First-principles data

Calculations on a single Bi adatom at a close-packed step of Pt(100) with transition-state theory on RPBE with r2SCAN+rVV10's prefactor (remark: the same calculation in r2SCAN+rVV10 missed its lab check on barriers) yield a step-edge diffusion hop rate per path along the lower side of the step at 25 °C of 26000 s⁻¹, a step-edge diffusion hop rate per path along the lower side of the step at 100 °C of 1e+06 s⁻¹, a step-edge diffusion hop rate per path along the lower side of the step at 250 °C of 6.6e+07 s⁻¹ and a step-edge diffusion hop rate per path along the lower side of the step at 400 °C of 6.6e+08 s⁻¹. Calculations on a single Al adatom at a close-packed step on the Ni(100) surface with transition-state theory on r2SCAN+rVV10 with RPBE's prefactor (remark: this method missed its lab check on barriers) yield a step-edge diffusion hop rate per path along the lower side of the step at 25 °C of 38000 s⁻¹, a step-edge diffusion hop rate per path along the lower side of the step at 100 °C of 1.6e+06 s⁻¹, a step-edge diffusion hop rate per path along the lower side of the step at 250 °C of 1.2e+08 s⁻¹ and a step-edge diffusion hop rate per path along the lower side of the step at 400 °C of 1.3e+09 s⁻¹. Calculations on a single Zn adatom at a close-packed step on the V(110) surface with transition-state theory on r2SCAN+rVV10 with PBEsol's prefactor (remark: this method missed its lab check on barriers; only a scale, as the barrier is under 3 kT) yield a step-edge diffusion hop rate per path along the lower side of the step at 400 °C of 1.2e+11 s⁻¹. Calculations on a single adatom of Pd at a step of type A (square microfacet) on Cu(111) with transition-state theory on RPBE with r2SCAN+rVV10's prefactor (remark: the same calculation in r2SCAN+rVV10 missed its lab check on barriers) yield a step-edge diffusion hop rate per path along the lower side of the step at 25 °C of 5.4e+06 s⁻¹, a step-edge diffusion hop rate per path along the lower side of the step at 100 °C of 7.7e+07 s⁻¹, a step-edge diffusion hop rate per path along the lower side of the step at 250 °C of 1.6e+09 s⁻¹ and a step-edge diffusion hop rate per path along the lower side of the step at 400 °C of 8.7e+09 s⁻¹. Calculations on a single adatom of Bi at a step of type A (square microfacet) on Rh(111) with transition-state theory on r2SCAN+rVV10 with PBEsol's prefactor (remark: this method missed its lab check on barriers; the slab's magnetism may be an artefact) yield a step-edge diffusion hop rate per path along the lower side of the step at 25 °C of 85000 s⁻¹, a step-edge diffusion hop rate per path along the lower side of the step at 100 °C of 2.6e+06 s⁻¹, a step-edge diffusion hop rate per path along the lower side of the step at 250 °C of 1.2e+08 s⁻¹ and a step-edge diffusion hop rate per path along the lower side of the step at 400 °C of 1.1e+09 s⁻¹. Calculations on a single adatom of Zn at a step of type A (square microfacet) on Ir(111) with transition-state theory on RPBE with r2SCAN+rVV10's prefactor (remark: the same calculation in r2SCAN+rVV10 missed its lab check on barriers) yield a step-edge diffusion hop rate per path along the lower side of the step at 25 °C of 6000 s⁻¹, a step-edge diffusion hop rate per path along the lower side of the step at 100 °C of 380000 s⁻¹, a step-edge diffusion hop rate per path along the lower side of the step at 250 °C of 4.2e+07 s⁻¹ and a step-edge diffusion hop rate per path along the lower side of the step at 400 °C of 5.8e+08 s⁻¹.